{"formula": "LiNbO3-type LiOsO3", "sg": "R3c", "case": "share: 10", "xc": "HSE06 with 10% exact exchange", "HSE06 gap at a Fock exchange fraction of 10% [eV]": 0.61}